Calculated properties

Ca3MoO6 [C2/m] was studied in vdW-DF3-opt1, where its V/N equals 12.9 Å³ per atom. YScCuIn intermetallic [#216] was studied in DFT-PBEsol, where its C44 equals 30.06 GPa, its direction-averaged Drude plasma frequency equals 2.746 eV, its ρ0λ averaged over transport directions equals 18.74 10⁻¹⁶ Ω m², its ν_VRH equals 0.348, its polycrystalline longitudinal elastic wave velocity vl equals 4.296 km/s and its transverse wave speed cT in a polycrystalline solid equals 2.073 km/s. Within vdW-DF-C09, TiSnTaSe6 [P3m1] (+1% biaxial strain in the (10-10) plane) is found to have an average DOS within approximately ±0.2 eV of the Fermi level of 0.338 states/eV per atom. Within DFT-r2SCAN, LaScPt2Zn [I-4m2] (+3% biaxial strain in the (001) plane) is found to have a lowest zone-center optical phonon frequency (negative if imaginary) of 66.13 1/cm. alpha-hafnium ((10-10) biaxial strain, ε = +1%) was studied in optB88-vdW, where its average DOS within approximately ±0.2 eV of the Fermi level equals 0.844 states/eV per atom, its average Fermi velocity equals 3.792 10⁵ m/s, its E_strained − E_unstrained equals 3.026 meV per atom and its ⟨σ∥⟩ (tension positive) equals 2.160 GPa. CoIrGe2 [Pmn21] (+2% uniaxial strain along [010]) was studied in DFT-PBEsol, where its average DOS within approximately ±0.2 eV of the Fermi level equals 0.737 states/eV per atom, its E_strained − E_unstrained equals 1.902 meV per atom and its tension-positive uniaxial stress equals 2.221 GPa. Cd5S2Se2Te [R3m] was studied in DFT-r2SCAN, where its lowest zone-center optical phonon frequency (negative if imaginary) equals 38.29 1/cm. Within DFT-PBEsol, AuCu2Sn [I-4m2] is found to have a resistivity ρ at 300 K of 11.7 μΩ-cm. Within DFT-r2SCAN, Se1 Si1 Zr3 [#63] is found to have an average DOS within approximately ±0.2 eV of the Fermi level of 0.455 states/eV per atom. Within vdW-DF3-opt2, Ge1 Si3 Sn2 [#156] ((0001) biaxial strain, ε = -2.25%) is found to have an average DOS within approximately ±0.2 eV of the Fermi level of 0.038 states/eV per atom, an E_strained − E_unstrained of 12.22 meV per atom and a ⟨σ∥⟩ (tension positive) of -3.435 GPa. Br4 Ca1 Cl2 Li2 Mg1 [#1] was studied in DFT-r2SCAN, where its static dielectric constant κ equals 8.6. Ti4PdPt3Ge4 (titanium palladium platinum germanide) [#215] was studied in DD-r²SCANH, where its calculated lowest direct bandgap equals 1.321 eV.